1. monoclinic GePb3 [No. 10]: DFT (LDA) bulk modulus K 49 GPa